Calculated properties

Sc3Pt4Zn (P4/mmm) by r²SCAN => E_f -1.16 eV/atom
MnIrSi3 (Pbcn) by PBEsol => E_f -0.60 eV/atom
MnFeSi4 (Cmce) by r²SCAN => E_f -0.26 eV/atom
Sr3PbS4 (Pm-3m) by r²SCAN+rVV10 => E_f -2.04 eV/atom
BaThP2 (R-3m) by r²SCAN => E_f -1.59 eV/atom
rock-salt strontium oxide (Fm-3m) by r²SCAN => E_f -2.98 eV/atom; vs measured: formation enthalpy -589 kJ/mol
AlTa2O6 (P42/mnm) by r²SCAN => E_f -3.07 eV/atom
Mg2Ga2TeSeBr4 (R3m) by r²SCAN+rVV10 => E_f -1.23 eV/atom
yttrium carbodiimide (Y2(CN2)3) (C2/m) by r²SCAN => E_f -0.94 eV/atom
ZnIn4ON4 (R3m) by r²SCAN+rVV10 => E_f -0.41 eV/atom
V2NiSi (P42/mmc) by r²SCAN => E_f -0.44 eV/atom
Cs6Ni3Sb2P4 (Cmcm) by r²SCAN => E_f -0.54 eV/atom
Ga3Ge2AsSe3 (P21) by r²SCANh => E_f -0.45 eV/atom
CaMnF4 (I41/a) by r²SCAN => E_f -3.55 eV/atom
corundum-type cobalt(III) oxide by r²SCAN+U => E_f -1.18 eV/atom
TmTa5B12 (R-3m) by r²SCAN => E_f -0.74 eV/atom
Sc6O5 (C2/m) by PBEsol => E_f -2.80 eV/atom
Ca3Mg2Cu2As4 (P-3m1) by r²SCAN => E_f -1.02 eV/atom
Ga3AlTeSe3 (P3m1) by r²SCAN+D4 => E_f -0.63 eV/atom
cadmium diphosphide (CdP2) (I4122) by HSE06 => E_f -0.17 eV/atom
Tl4RaSe7 (Pc) by r²SCAN+rVV10 => E_f -0.57 eV/atom
Ba2BiHgO6 (R-3) by r²SCAN => E_f -1.65 eV/atom
Sb2O3F3 (R32) by r²SCAN+rVV10 => E_f -1.74 eV/atom
Li2Ca3Sc4O8 (P-3m1) by r²SCAN => E_f -2.92 eV/atom
Zr5S8 (R-3m) by r²SCAN => E_f -1.85 eV/atom
InW2O6 (Fm-3m) by r²SCAN+rVV10 => E_f -2.00 eV/atom
CdZnGa2 (P42/mnm) by r²SCAN => E_f 0.16 eV/atom
Ti2PoO6 (Pbcn) by r²SCANh => E_f -2.59 eV/atom
zinc selenide (ZnSe) (P42/mnm) by r²SCAN+rVV10 => E_f -0.77 eV/atom; vs measured: ZnSe (F-43m): formation enthalpy -159.1 kJ/mol (298 K)
BiCdO2Br (Pnma) by HSE06+D3 => E_f -1.14 eV/atom
BaCaTaN3 (P21) by r²SCAN => E_f -1.37 eV/atom
Pb2Be4O7 (P63mc) by PBEsol => E_f -2.09 eV/atom